r2SCAN meta-GGA predicts that an O atom (bonded to 1 Ga and 3 Zn; 3.51 Å from the defect) at interstitial H (charge +1; as a hydroxyl; nearest metals In at 2.6 Å, Zn at 2.7 Å, Zn at 2.7 Å, Zn at 2.7 Å and Ga at 3.3 Å) in low-density amorphous InGaZnO4 (5.24 g/cm³) (remark: not checked against measurements; a learned potential made the glass; without the cell's charged background, about 0.2 eV higher per unit of positive charge; with the core hole its sign may differ) has an initial-state O 1s binding-energy shift (relative to its element's mean in the defect-free film) of 0.24 eV and an initial-state O 1s binding-energy shift (relative to the same atom without the defect) of 0.23 eV.